Calculated properties

Ni₂B contact on AlGaAs₂(110) by r2SCAN with HSE06 band edges (remark: this method failed its lab check) => electron barrier height 0.85 eV, hole barrier height 0.89 eV